First-principles data

TiW$_7$ (#229) / the bands' velocities (r2SCAN, with PBEsol's spin-orbit correction) / unscreened free-carrier plasma energy (r2SCAN meta-GGA, any SOC correction included) 5.26 eV
orthorhombic perovskite PrInO$_3$ / HSE06 (remark: 4f levels left out) / calculated bandgap energy 4.3 eV